Computed values

1. LiPdGa6 in P4/mmm, on the lattice of CePdGa6: MS2 density of states within about 0.2 eV of the Fermi energy 0.278 states/eV per atom
2. InSbTe3 in R3m, No. 160: TPSS (remark: doubtful) density of states within about 0.2 eV of the Fermi energy 0.150 states/eV per atom
3. Y3Hf3CoHg2 in Amm2, No. 38, -2.4% uniaxial deformation along [010], cell otherwise fixed: DFT (PBE) density of states within about 0.2 eV of the Fermi energy 1.269 states/eV per atom
4. tetragonal perovskite CsAgF3, +0.75% [110] uniaxial strain: DFT (PBE) density of states within about 0.2 eV of the Fermi energy 0.219 states/eV per atom, E_strained − E_unstrained 0.010 meV atom⁻¹, axial stress under uniaxial loading (tensile positive) -0.001 GPa
5. Mn6SnGeC2 in P4/mmm, No. 123, -3% isotropic strain within the (001) plane: DFT (PBE) density of states within about 0.2 eV of the Fermi energy 0.678 states/eV per atom, spin polarisation near the Fermi level -38.03 %, largest atomic spin magnetic moment 1.087 μ_B
6. HoRu2Ge2 in I4/mmm, No. 139: PBEsol+U density of states within about 0.2 eV of the Fermi energy 0.532 states/eV per atom, spin polarisation near the Fermi level -0.80 %, largest atomic spin magnetic moment 3.985 μ_B; vs experiment: ordered moment = 6.6 μB (for Ho)
7. HfZrN2 in P-6m2, -2.4% biaxial strain in the (0001) plane: DFT (PBEsol) density of states within about 0.2 eV of the Fermi energy 0.278 states/eV per atom, E_strained − E_unstrained 26.69 meV atom⁻¹, average in-plane stress (tensile positive) -15.40 GPa
8. tungsten(IV) oxide (WO2) in P42/mnm, No. 136, fixed ZrO2 cell: DFT (PBE) density of states within about 0.2 eV of the Fermi energy 0.930 states/eV per atom